crystal, space group, system, functional, remark, enthalpy difference with respect to the Pnma structure [meV/atom]
PdSi (palladium monosilicide), "Pm-3m, No. 221", at 1.5 GPa, DFT-PBE, doubtful: it includes the strain energy of another functional's geometry, 265.8